Calculated properties

Formula & Space group & Theory & Density [g/cm³] & Energy above competing phases [meV/atom] & Cohesive energy [eV/atom] \\
\hline
CaAs2O6 & P-31m & r2SCAN & 4.59 & -73 & 4.70 \\